Ag4IS2Sn2Te5Zn2 in P1, far configuration | hybrid DFT (HSE06) | calculated HOMO-LUMO gap: 0.502 eV
Co2Fe2Ga2NbTa in P-4m2 | DFT-PBEsol | NbFeCoGa–TaFeCoGa mixing energy (F-43m endmembers as reference): -0.092 meV per atom
B2 CoSi, Zn substituting for Co (Zn(Co)), Zn doping level: 3.12% | DFT (r2SCAN) | lattice constant a: 2.770 angstrom | average distance from the dopant site to its 8 nearest neighbors: 2.470 angstrom | ΔV_atom/V_atom: 0.814 %
Ir2NbV4Zr in Pm | AM05 | N(E) within ~0.4 eV of E_F: 0.871 states/eV per atom
BaPdRhGe2 in I-4m2, neutral H interstitial, 25-atom cell, from the pure elements | DFT-PBEsol | energy of formation: 0.29 eV
Al2CaTe4, slab cut parallel to the (100) plane, ~12 Å thick, indexed on the ordered crystal's axes, outermost Te replaced by Se | DFT (r2SCAN) | calculated smallest direct gap: 2.395 eV
AgAuBaSe4Sn in C2, neutral Ag vacancy (V(Ag)), 32-site supercell, all Δμ = 0 relative to the elemental phases | DFT-PBEsol | energy of formation: 0.25 eV
ordered Mg0.5Zn0.5O(100) surface in P4/nmm, 9.0 Å thick layer | DFT (r2SCAN) | CBM depth below vacuum: 3.42 eV
AlCuIrNb in F-43m | PBE0 | calculated largest gap near E_F: 1.202 eV | calculated HOMO-LUMO gap: 1.202 eV
Cr2Mg2O7(110) surface in C2/m, 4.9 Å thick layer | r²SCAN+rVV10 | surface energy γ: 0.94 J/m2
Co4Fe3 in I4/mmm | EAM (force field) | volume per atom: 11.3 Å³ per atom
MoSiZr(100) surface in Pnma, 13.9 Å thick layer | hybrid DFT (HSE06) | calculated VBM–CBM gap: 0.00 eV
LaNi3Zn2, (110) film, about 12 Å thick (on the ordered crystal's own axes) | DFT-PBEsol | N(E) within ~0.2 eV of E_F: 0.671 states/eV per atom
AlMg2SbO6 in R3 | TASK | direction-averaged hole mass m_h (harmonic mean): 2.141 mₑ
Ag4Ti3 in I4/mmm | DFT (r2SCAN) | N(E) within ~0.4 eV of E_F: 0.559 states/eV per atom | near-E_F spin polarization: 5.86 % | largest atomic spin magnetic moment: 0.742 Bohr magnetons
OSc4(110) surface in Cmce, 5.6 Å thick layer | DFT (r2SCAN) (remark: doubtful: it includes the strain energy of another functional's geometry) | surface energy γ: 1.54 J/m2
MgNa2Se4Sn(100) surface in I-4, 10.3 Å thick layer | DFT-PBEsol | CBM depth below vacuum: 4.11 eV
GeLaNi(100) surface in P4/nmm, 8.4 Å thick layer | mBEEF | work function: 2.91 eV
Cs2Lu2Bi2S in I4/mmm, neutral Bi vacancy, 35-atom cell, from the pure elements | DFT-PBEsol | energy of formation: 2.05 eV
Al2AsGaIn3N5 in Cm | DFT (r2SCAN) | N(E) within ~0.4 eV of E_F: 0.074 states/eV per atom | In3Ga3N5As–In3Al3N5As mixing energy (Cm endmembers as reference): -11.70 meV per atom
InScZr in P63/mmc, Zn substituting for In (Zn(In)), 1 out of 12 | HSEsol (remark: doubtful: the cells may differ in a second way, such as a distortion that only some of them made, so their differences needn't come from the stated change) | N(E) within ~0.4 eV of E_F: 0.768 states/eV per atom
Al5Ba5In in P-6m2, Cd substituting for Al (Cd(Al)) (4-fold site), 1 out of 15 | r²SCAN+D3(BJ)-ATM (remark: doubtful: the cells may differ in a second way, such as a distortion that only some of them made, so their differences needn't come from the stated change) | substitution energy: 0.11 eV
Ag3As2K3 in R-3m, Si substituting for As (Si(As)), 1 out of 8 | DFT (r2SCAN) | total spin magnetic moment of the cell: 1 Bohr magnetons | largest atomic spin magnetic moment: 0.152 Bohr magnetons
Hf3NZn3 in Fd-3m, Pb substituting for Hf (Pb(Hf)), 1 out of 12 | DFT-PBEsol | substitution energy: 3.32 eV